Computed values

| Formula | System | Method | Remark | Result |
|---|---|---|---|---|
| near-interface Si dangling bond with three Si back-bonds at Al2O3/Si(001) | 0.9 Å into the Si from interface 1, the upper (001) face of Si against Al2O3, total charge 0, reaction: Si-H → bare Si + H in a nearby bond | DFT (r2SCAN) | one path at one site in one model; the products have a lower arrangement; only H's modes are counted; the same calculation in HSE06 missed its lab check | zero-point vibrational energy (ZPVE) correction to the forward barrier height, with H -0.072 eV; zero-point energy contribution to the forward reaction barrier for deuterium -0.051 eV; ΔZPE of the reverse barrier with hydrogen -0.073 eV; zero-point energy correction to the reverse barrier for deuterium -0.051 eV; ZPE(final state) − ZPE(initial state), H isotope 0.000 eV; ΔZPE of reaction for D 0.000 eV |
| a-SiO2 slab with 4.1 surface OH per nm² | reaction [CHO2]* + MoCl5 → Cl* + [CHO2]MoCl4 at a full inhibitor layer of HCOOH (bound by HCOOH + OH* → CHO2* + H2O; 4.1 per nm²), less one molecule per cell,, at a gas pressure of 10 Pa, in a 1.45 nm² simulation cell | transition-state theory on r2SCAN+rVV10 | not checked against measurements; a higher saddle may lie on the way; an unconfirmed saddle; one patch of a glass that a learned potential made; the separated products may be too high; the slab has a lower form; with estimated vibrations | log10(net TOF / s⁻¹) at 250 °C, without competing reactions -4.3; log10(net TOF / s⁻¹) at 400 °C, without competing reactions -3.7; log10(net TOF / s⁻¹) at 550 °C, without competing reactions -3.3 |
| reaction [YCl(H2O)7]²⁺ ⇌ [YCl(OH)(H2O)6]⁺ + H⁺ in aqueous solution | - | PBE0-D3(BJ)/SMD//B3LYP-D4 with 12 explicit outer waters | the same calculation in ωB97M-V/SMD missed its lab check; the method's mean absolute error on like measurements is 2.2 log units; a species may have a lower form | pKa value at 25 °C 6.5 |
| a-WO3 surface (4.1 OH nm⁻²) representing the native oxide of tungsten | inhibitor layer of 3-hexyne (bound by hexyne + H* → C6H11*), 1.46 nm² supercell | r2SCAN+rVV10 | this method missed its lab check on layers' densities and losses; one patch of a glass that a learned potential made | ΔE_rxn per added molecule, 0 → 0.7 nm⁻² -1.87 eV; ΔE_rxn per added molecule, 0.7 → 1.4 nm⁻² -1.86 eV; ΔE_rxn per added molecule, 1.4 → 2 nm⁻² -1.68 eV; ΔE_rxn per added molecule, 2 → 2.7 nm⁻² -1.39 eV; ΔE_rxn per added molecule, 2.7 → 3.4 nm⁻² -0.67 eV |
| clean CoSi2(111) surface with Si–Co–Si trilayer termination | surface Si atom (bonded to 3 Co and 3 Si, and to F of the adsorbate; 0.2 Å below the adsorbate-free surface's top heavy atom; one of 3 alike) beside reacted ClF3 (split into Cl (on Si) and 3 × F (on Si)), at a coverage of 0.91/nm² | r2SCAN+rVV10 | other products may be lower | shortest Si–Co bond length 2.36 Å; distance from Si to its farthest bonded Co neighbor 2.39 Å; minimum Si–Si bond length 2.50 Å; largest bonded Si–Si distance 2.52 Å; Si–F bond length to the adsorbate 1.60 Å |
| conversion of RhO(Me-amd) adsorbed on Rh(111) into surface-bound Rh(Me-amd) and one oxygen adatom | Me-amd: N,N'-dimethylacetamidinate | harmonic transition-state theory on r2SCAN+rVV10//rev-vdW-DF2 | the same calculation in rev-vdW-DF2 missed its lab check on barriers; the slab's lower magnetic state isn't used | decadic logarithm of the forward rate coefficient in s⁻¹ at 200 °C 9.3; decadic logarithm of the forward rate coefficient in s⁻¹ at 300 °C 10.0; decadic logarithm of the forward rate coefficient in s⁻¹ at 400 °C 10.5; log10(k_rev/s⁻¹) at 300 °C, per site at unit coverages 11.1 |
| MoO(CH2CHCH2)* → Mo(CH2CHCH2)* + O* on Mo(321) | - | rev-vdW-DF2 | - | dTS(Mo-O), breaking bond 2.44 Å; abs(ν_imag) at the TS, rigid slab 29 cm⁻¹; q_Bader(ads) at the TS -1.86 e; ZPVE correction to the forward barrier height -0.05 eV |
| reaction CuCl(g) + SiH2Cl2(g) → Cu(SiHCl2)(g) + HCl(g) | - | CCSD(T)//ωB97X-D3(BJ) | not checked against measurements; its basis overbinds saddles with such heavy atoms, so the barrier is probably too low | activation enthalpy at 298 K relative to the separated reactants on the singlet surface 74.7 kJ/mol |